Calculated properties

Q: What does DFT-r2SCAN give for triclinic Gd₂Te₄SO₁₄ (space group P-1)?
A: The density of states effective mass for electrons is 3.5 mₑ, the effective density of states in the conduction band at 300 K is 1.6e+20 per cm³, the energy offset of the next same-spin conduction band is 0.11 eV, the energy of the opposite-spin conduction band minimum above the CBM is 0.02 eV, the m_h is 6.1 mₑ and the hole density-of-states effective mass is 7.7 mₑ.

Q: What does DFT-r2SCAN give for trigonal lithium cerium copper phosphide LiCeCuP₂ (space group P3m1)?
A: The density of states effective mass for electrons is 14 mₑ, the effective density of states in the conduction band at 300 K is 1.3e+21 per cm³, the CB1–CB2 separation is 0.08 eV, the m_h is 1.5 mₑ, the hole density-of-states effective mass is 3.2 mₑ and the effective density of states in the valence band at 300 K is 1.4e+20 per cm³.

Task: estimate the r2SCAN+U result for orthorhombic nickel cobalt iron oxide NiCoFeO₄ (space group Imma).
Answer: density of states effective mass for electrons 5.4 mₑ, effective density of states in the conduction band at 300 K 3.2e+20 per cm³, energy offset of the next same-spin conduction band 0.13 eV, energy of the opposite-spin conduction band minimum above the CBM 0.08 eV, m_h 1.9 mₑ and hole density-of-states effective mass 3.1 mₑ

Q: What does DFT-r2SCAN give for trigonal MgTiTeO₆ (space group P-31c)?
A: The density of states effective mass for electrons is 1.4 mₑ, the effective density of states in the conduction band at 300 K is 4e+19 per cm³, the CB1–CB2 separation is 0.03 eV, the m_h is 5.0 mₑ, the hole density-of-states effective mass is 20 mₑ and the effective density of states in the valence band at 300 K is 2.2e+21 per cm³.